Calculated properties

| formula | space group | method | total magnetic moment per atom [μB per atom] |
|---|---|---|---|
| monoclinic V<sub>2</sub>Ni<sub>8</sub>Pt | C2/m, monoclinic | DFT-r2SCAN | 0.21 |
| rhombohedral Sc<sub>4</sub>Ni<sub>2</sub>PdAu | R-3m, rhombohedral | DFT-r2SCAN | 0.00 |